Calculated properties

Task: estimate the LAK result for tetragonal Ce₂AsCl₂I (space group P4mm).
Answer: net magnetization 0.33 μB/atom

Q: What does GGA-PBEsol give for Co3Ni7 (space group Amm2) (-1% uniaxial strain along [100])?
A: The longest Ni bond length in the first coordination shell is 2.476 Å and the mean strain normal to the load axis is 0.369 %.

Task: estimate the MS-B86bl result for rhombohedral CaMoF₆ (space group R3̄m).
Answer: computed bandgap 0.00 eV

Task: estimate the MACE-MPA-0 (machine-learned potential) result for Ti3Si3CN5 (space group P3m1) (remark: without LO-TO splitting).
Answer: ω_max(Γ) 680 cm^-1

Q: What does SevenNet-l3i5 (machine-learned potential) give for orthorhombic Ca₄RhSn₃ (space group Pmm2)?
A: The E_f is -0.59 eV/atom.

Task: estimate the PET-MAD-S 1.6 (machine-learned potential) result for AlGeSb (space group P-3m1).
Answer: cell volume per atom 27.9 Å³ per atom

Q: What does r2SCAN meta-GGA give for orthorhombic Hf₂Pt₂GaBi (space group Pmm2)?
A: The ρ_calc is 13.59 g/cm³ and the average nearest-neighbor distance is 2.716 Å.

Task: estimate the GGA-PBEsol result for GdCoGe3 (space group Cmmm).
Answer: net magnetization 1.42 μB/atom

Q: What does SCAN+rVV10 give for AgAuSnO2 (space group C2/c)?
A: The cell volume per atom is 16.4 Å³ per atom.

Q: What does DFT-LDA give for monoclinic CH₇N₇O₄ (space group Pc) (remark: doubtful)?
A: The electron band mass is 7.37 mₑ.

Task: estimate the r2SCAN meta-GGA result for orthorhombic ordered Mg₀.₅Zn₀.₅O (space group Pmmn) (remark: doubtful: it includes the strain energy of another functional's geometry).
Answer: E_f -2.30 eV/atom

Task: estimate the r2SCAN+D3(BJ) result for XeC2O4F2 (space group C2/m) (at 0.5 GPa).
Answer: frequency of the lowest Γ-point optical mode (negative values denote imaginary frequencies) 62.20 cm^-1

Task: estimate the GGA-PBEsol result for rhombohedral Mg₂ZrPbO₆ (space group R3) (under biaxial strain of +1% in the (0001) plane).
Answer: electron band mass 0.50 mₑ

Task: estimate the r2SCAN+rVV10 result for tetragonal Al₂Y₃ (space group P4/mmm) (pressure: 6 GPa).
Answer: density of states N(E) averaged over approximately EF ± 0.2 eV 0.610 states/eV per atom

Q: What does r2SCAN meta-GGA give for orthorhombic K₂PdSe₂ (space group Cmc2₁) (remark: doubtful)?
A: The reflectivity at 589 nm is 33.50 % and the k (589 nm) is 0.741.

Q: What does DD-RSH-CAM give for tetragonal K₂SrTa₂O₇ (space group I4/mmm) (-2% [110] uniaxial strain)?
A: The computed minimum direct energy gap is 5.747 eV.

Q: What does r2SCAN meta-GGA give for LaCuGe (space group P-6m2)?
A: The frequency of the lowest Γ-point optical mode (negative values denote imaginary frequencies) is 105.3 cm^-1.

Task: estimate the SevenNet-l3i5 (machine-learned potential) result for tetragonal AgCu₂ZrSe₄ (space group I4̄2m).
Answer: elastic stiffness constant C44 15.30 GPa, Hill-averaged Poisson ratio 0.400, longitudinal sound velocity vl (polycrystalline) 3.534 km/s, transverse acoustic velocity vT in polycrystalline form 1.444 km/s and θD^el 166.9 K

Q: What does PET-OMat-S (machine-learned potential) give for rhombohedral KTcBr₆ (space group R3̄) (remark: without LO-TO splitting)?
A: The ω_max(Γ) is 208 cm^-1.

Q: What does LDA (VWN) give for NiAs-type MgTe (space group P63/mmc) (+4.5% biaxial strain in the (0001) plane)?
A: The computed bandgap is 0.49 eV.
Experiment gives unstrained MgTe (phase not stated) a band gap of 3.6 eV.

Task: estimate the GW (G₀W₀@PBEsol) result for tetragonal Bi₄Sn₃O₁₂ (space group I4/mmm).
Answer: computed bandgap 2.35 eV

Q: What does GGA-PBEsol give for tetragonal NiGa₂ (space group P4/mmm)?
A: The cell volume per atom is 14.9 Å³ per atom.

Q: What does DSH give for tetragonal HfSnO₄ (space group I4̄m2)?
A: The computed minimum direct energy gap is 6.505 eV.

Task: estimate the r2SCAN meta-GGA result for tetragonal ScPtCo₂ (space group P4/mmm) (uudd state) (remark: doubtful: it relaxed to a cell whose proportions differ from the given one's by over 8%).
Answer: density of states N(E) averaged over approximately EF ± 0.4 eV 0.507 states/eV per atom, largest local magnetic moment (spin contribution) 1.683 μ_B and E − E(parallel-spin start) -10.24 meV per Co atom